Calculated properties

Meep, on r2SCAN with the gap of HSE06 gives InGa3O6 in Cm a wire grid's extinction ratio at 193 nm of 9.6 dB and a wire grid's transmittance at 193 nm of 56 %.
Meep, on r2SCAN gives η-AuSn4 in Ccce a wire grid's extinction ratio at 193 nm of 5.8 dB and a wire grid's transmittance at 193 nm of 26 %.
Meep, on r2SCAN with the gap of HSE06 gives MgCd2Te3 in Cc a wire grid's extinction ratio at 193 nm of 25.9 dB and a wire grid's transmittance at 193 nm of 29 %.